r2SCAN predicts that scandium rhenium germanide (ScReGe$_2$) (No. 55) has a minimum directional plasma frequency of 1.71 eV, a free-carrier plasma frequency along the direction where it is highest of 2.11 eV, an rms Fermi velocity of 2.87 10⁵ m/s, a ρλ of 45.1 10⁻¹⁶ Ω m², a resistivity–mean free path product along the most favorable axis of 36.8 10⁻¹⁶ Ω m² and a ρ$_{0λ}$ along the worst transport axis of 51.7 10⁻¹⁶ Ω m².
r2SCAN+rVV10 gives yttrium copper oxide (Y$_3$CuO$_6$) (No. 2) an E$_{form}$ of -3.1 eV/atom.
r2SCAN+rVV10 predicts that MgZnSi2O6 (R-3) (remark: without LO-TO splitting) has a highest Γ-point phonon frequency of 1095 cm^-1.
r2SCAN+rVV10 predicts that IOSc (No. 129) has a D$_{calc}$ of 4.99 g/cm³, an E$_{hull}$ (compound itself excluded from the hull) of 38 meV/atom and a cohesive energy of 5.64 eV/atom.